## SiO2 (amorphous, 4.1 surface OH per nm²), O atom (in C2H7O3Si; bonded to C and Si) of the adsorbed product of the step O-Si(OMe)3* + H2O → O-Si(OH)(OMe)2* + MeOH (earlier: Si(OMe)4 binds at O-H and loses OMe as MeOH), adsorbed at an areal density of 0.69/nm²
r2SCAN+rVV10 results
remark: one small patch, and a learned potential made the glass; the surface is metastable, as it has a lower form; the product may have lower forms
O–C bond length: 1.42 Å
O–Si bond length: 1.61 Å
height above the topmost non-hydrogen atom of the adsorbate-free surface: 1.9 Å

## baddeleyite-type HfO2, pair made of a niobium-on-hafnium substitution and a strontium-on-hafnium substitution, charge -2, spin 1/2, about C1 symmetry, nucleus: O with 1 Nb at 2.04 Å and 2 Hf at 2.06 to 2.12 Å, 2.04 Å from the atom with the most spin
HSE06 results
a_iso(¹⁷O): 3.19 MHz
¹⁷O anisotropic HFCC A_aniso (A∥ = A_iso + 2A_aniso): -3.81 MHz
Voronoi spin population of the atom: 0.034 electrons
p-orbital spin population in the atom's PAW sphere: 0.006 electrons